Computed values

## [Cr(C3H4N2)(OH)(H2O)4]²⁺ in aqueous solution, octahedral, quartet, ligand bound by 1 ring N, protonated at ring N; ligand, in any protonation state: imidazole
ωB97M-V/SMD//B3LYP-D4 with no outer waters results
WBI(Cr–N_ring): 0.43
WBO(Cr–OH): 0.69
lowest Cr–OH2 Wiberg bond index: 0.25
Cr–H₂O Wiberg bond order (highest value): 0.33